Calculated properties

tetragonal Ca3Ni4Cu4 in I-42m, No. 121, silver at the copper position, substitution level 1/12 by DFT-HSE06 → average DOS within approximately ±0.4 eV of the Fermi level 0.276 states/eV per atom
orthorhombic Ti3Sn in Pmmn, No. 59 by DFT-r2SCAN → average DOS within approximately ±0.4 eV of the Fermi level 1.040 states/eV per atom
BaAg2Ga3 in P6/mmm by DFT-PBEsol → average DOS within approximately ±0.4 eV of the Fermi level 0.375 states/eV per atom, G_VRH 32.20 GPa, isotropic Young's modulus in the Voigt–Reuss–Hill (VRH) scheme 83.10 GPa, C11 96.94 GPa, C12 46.93 GPa, C13 44.59 GPa
tetragonal GaGe2Sb in I-42d, No. 122, neutral gallium-on-antimony antisite, 32-atom supercell by DFT-PBEsol → average DOS within approximately ±0.4 eV of the Fermi level 0.179 states/eV per atom
Mn23C6 in Fm-3m by DFT-PBEsol (remark: doubtful) → average DOS within approximately ±0.4 eV of the Fermi level 1.110 states/eV per atom, spin polarization around the Fermi energy 7.05 %, maximum local spin moment 1.815 Bohr magnetons
MAX-phase Ti2AlN, rhodium at the aluminum position, doped with 12.5% rhodium by DFT-PBEsol → average DOS within approximately ±0.4 eV of the Fermi level 0.462 states/eV per atom
rhombohedral Al4Zr2C5 in R-3m, No. 166, gold at the zirconium position, substitution level 1/8 by MS1 → average DOS within approximately ±0.4 eV of the Fermi level 0.189 states/eV per atom
IrRhZnAl in P-43m by DFT-HSE06 → average DOS within approximately ±0.4 eV of the Fermi level 0.220 states/eV per atom
monoclinic PdCuP2O7 in C2, No. 5, neutral oxygen monovacancy (site 4 of 4), 33-atom supercell by vdW-DF-cx (remark: not the ground state) → average DOS within approximately ±0.4 eV of the Fermi level 0.390 states/eV per atom, total spin moment per cell 0.002 Bohr magnetons, maximum local spin moment 0.001 Bohr magnetons
Ta in Im-3m by BLYP → average DOS within approximately ±0.4 eV of the Fermi level 1.450 states/eV per atom
WSe6ICl6 in P-1 by HISS → average DOS within approximately ±0.4 eV of the Fermi level 0.205 states/eV per atom
cubic HfCoNi4 in F-43m, No. 216, neutral hafnium monovacancy, 24-atom supercell by DFT-r2SCAN → average DOS within approximately ±0.4 eV of the Fermi level 0.907 states/eV per atom, spin polarization around the Fermi energy -52.92 %, total spin moment per cell 13.99 Bohr magnetons, maximum local spin moment 2.099 Bohr magnetons